| Formula | Space group | System | Method | Remark | Result |
|---|---|---|---|---|---|
| Te2Se | P6_3mc, no. 186 | point defect N_Se | r2SCAN+rVV10 with HSE06 band edges | - | (3+/-) thermodynamic transition level above the valence band edge 0.34 eV; (3+/-) thermodynamic transition level below the conduction band edge 0.47 eV |
| Y2Fe17C3 | R-3m | (11-20) surface, ending in 2 Fe over Fe and, on the other side, ending in Y2Fe5C over 2 Fe | DFT-r2SCAN | - | γ_avg 2.17 J/m^2; mean surface stress (fxx + fyy)/2 (tension positive) 1.1 N/m |
| CdCON2H4Cl2 | P-1, no. 2 | point defect S_Cl, site 2i at 0.19 0.69 0.99, in equilibrium with the phases into which the crystal would decompose | r2SCAN+rVV10 with HSE06 band edges | - | formation energy in the +1 charge state with the Fermi level at the valence band maximum 1.28 eV; formation energy in the 0 charge state with the Fermi level at the valence band maximum 1.81 eV; formation energy in the -1 charge state with the Fermi level at the valence band maximum 3.46 eV |
| silicon diselenide (SiSe2) | P2_1/c, no. 14 | point defect F_Se, site 4e at 0.28 0.03 0.62 | r2SCAN+rVV10 with HSE06 band edges | - | zero-phonon line for hole capture in charge state -1 1.64 eV; Franck-Condon shift dFC for capture of a hole by a center of charge -1 0.63 eV; mean phonon energy ħω for hole capture at q = -1 31 meV; classical hole capture barrier (q = -1) 0.40 eV; peak emission energy Eem for hole capture at charge -1 (if radiative) 1.00 eV; photoluminescence linewidth at room temperature for recombination of a valence-band hole with the defect in charge state -1 0.45 eV |
| Cu2ZnGeTe3S | Cm | V on Zn's site | r2SCAN+rVV10 with HSE06 band edges | - | (+/0) thermodynamic transition level above the valence band edge 0.27 eV; (+/0) thermodynamic transition level below the conduction band edge 0.22 eV |
| (1 1 0) rock-salt strontium oxide surface | - | terminated by a half layer of SrO, with SrO beneath | DFT-r2SCAN | - | energy of filled surface states above the top of the valence band 0.20 eV; surface LUMO depth below the bulk conduction band minimum 0.73 eV; average surface stress (fxx + fyy)/2 (positive in tension) 0.6 N/m |
| AgCoO2 | P63/mmc | Ag vacancy, site 2a at 0 0 0, in the growth that favours it most | r2SCAN with HSE06 band edges | further charges may be stable | formation energy in the -1 charge state with the Fermi level at the valence band maximum 2.28 eV |
| calcite-type scandium borate | R-3c, no. 167 | point defect Mg_Sc | r2SCAN with HSE06 band edges | further charges may be stable | number of unpaired electrons (q = 0) 1; number of unpaired electrons (q = -1) 0.00 |